{"compound": "Hf2Au", "space_group": "#139", "system": "(001) surface, 5.9 Å thick film", "method": "DFT-LDA", "calculated band gap E_g [eV]": 0.00}
{"compound": "niobium monocarbide", "space_group": "#194", "system": "(10-10) surface, 10.7 Å thick film", "method": "DFT (PBE)", "calculated band gap E_g [eV]": 0.00, "experiment": "bulk NbC (phase not stated): band gap 0 eV (a metal, no gap)"}
{"compound": "PbCdSeTe", "space_group": "#160", "system": "(11-20) surface, 6.5 Å thick film", "method": "WC", "calculated band gap E_g [eV]": 1.57}
{"compound": "zincblende indium(III) phosphide", "space_group": "#216", "system": "(110) surface, 16.7 Å thick film", "method": "DFT-LDA", "calculated band gap E_g [eV]": 1.03, "experiment": "bulk InP (F-43m): band gap 1.35 eV (300 K)"}